DFT results

Calculations on tetragonal K₂O (potassium monoxide) [P4₂/mnm, No. 136] with hybrid DFT (HSE06) yield a calculated energy band gap of 1.85 eV.